DFT results

B2GP-PLYP-D3(BJ)//ωB97X-D3(BJ) predicts that the gas-phase dissociative electron attachment e⁻ + Hf(NMe2)(OH)2 → Hf(OH)2 + NMe2⁻ (remark: not checked against measurements) has a minimum energy thermochemically required for the reaction at 0 K of 3.38 eV.
B2GP-PLYP-D3(BJ)//ωB97X-D3(BJ) predicts that the electron-induced cleavage of a free SnCl(NH2) molecule into neutral SnCl, the NH2⁺ fragment ion and 2 outgoing electrons (remark: not checked against measurements) has a minimum energy thermochemically required for the reaction at 0 K of 14.34 eV.
PBE0-D3(BJ)//ωB97X-D3(BJ) gives the reaction CCl2Br2(g) + e⁻ → CCl2Br⁻(g) + Br(g) (remark: not checked against measurements) a minimum energy thermochemically required for the reaction at 0 K of 0.20 eV.
ωB97M-V//ωB97X-D3(BJ) gives the gas-phase dissociative electron attachment e⁻ + TaEtCl2 → TaEtCl + Cl⁻ (remark: not checked against measurements; a ground state's spin is unsure) a minimum energy thermochemically required for the reaction at 0 K of 1.08 eV.
PBE0-D3(BJ)//ωB97X-D3(BJ) gives the gas-phase reaction e + AsH2Br → AsH2 + Br⁺ + 2e (remark: not checked against measurements) a minimum energy thermochemically required for the reaction at 0 K of 14.39 eV.
CCSD(T)//ωB97X-D3(BJ) predicts that the gas-phase dissociative electron attachment e⁻ + SnMe3I → SnMe2I + CH3⁻ (remark: not checked against measurements) has a minimum energy thermochemically required for the reaction at 0 K of 2.87 eV.
r2SCAN-D4//ωB97X-D3(BJ) gives the gas-phase ion-pair formation e⁻ + PhCOOH → C7H5O2⁺ (SMILES [O]C(=O)c1ccccc1) (rearranged) + H⁻ + e⁻ (parent molecule: benzoic acid) (remark: not checked against measurements) a minimum energy thermochemically required for the reaction at 0 K of 11.27 eV.
ωB97M-V//ωB97X-D3(BJ) predicts that the gas-phase DEA pathway of BCl2(OSiH3) with BCl2⁻ as the ionic fragment and SiH3O as the neutral fragment (remark: not checked against measurements) has a minimum energy thermochemically required for the reaction at 0 K of 5.03 eV.
CCSD(T)//ωB97X-D3(BJ) gives electron-impact dissociative attachment of VO2F gas forming VOF and O⁻ (remark: not checked against measurements; some of this molecule's thresholds have a large triples correction) a minimum energy thermochemically required for the reaction at 0 K of 4.53 eV.
CCSD(T)//ωB97X-D3(BJ) predicts that the gas-phase ion-pair formation e⁻ + SiH3(NC4H8) → SiH2(NC4H8)⁺ + H⁻ + e⁻ (ligand: pyrrolidino) (remark: not checked against measurements) has a minimum energy thermochemically required for the reaction at 0 K of 9.17 eV.
ωB97M-V//ωB97X-D3(BJ) gives the gas-phase ion-pair formation e⁻ + Mo(O)H2 → MoH2⁺ (rearranged) + O⁻ + e⁻ (remark: not checked against measurements) a minimum energy thermochemically required for the reaction at 0 K of 11.87 eV.
r2SCAN-D4//ωB97X-D3(BJ) gives the gas-phase ion-pair formation e⁻ + AlMeEt → AlEt⁺ + CH3⁻ + e⁻ (remark: not checked against measurements) a minimum energy thermochemically required for the reaction at 0 K of 9.43 eV.
ωB97M-V//ωB97X-D3(BJ) gives the electron-induced cleavage of a free SbH2(NH2) molecule into neutral SbH2, the NH2⁺ fragment ion and 2 outgoing electrons (remark: not checked against measurements) a minimum energy thermochemically required for the reaction at 0 K of 13.64 eV.
B2GP-PLYP-D3(BJ)//ωB97X-D3(BJ) predicts that the gas-phase reaction e + WHF3 → WHF2 + F⁺ + 2e (remark: not checked against measurements; a ground state's spin is unsure) has a minimum energy thermochemically required for the reaction at 0 K of 22.96 eV.
ωB97M-V//ωB97X-D3(BJ) predicts that the gas-phase dissociative ionization e⁻ + MoCl5(NHMe) → MoCl4(NHMe)⁺ + Cl + 2 e⁻ (remark: not checked against measurements) has a minimum energy thermochemically required for the reaction at 0 K of 9.92 eV.
ωB97M-V//ωB97X-D3(BJ) predicts that the polar dissociation of an isolated AlF3(C2H4) molecule to AlF3⁻ and C2H4⁺ by electron impact (remark: not checked against measurements) has a minimum energy thermochemically required for the reaction at 0 K of 10.12 eV.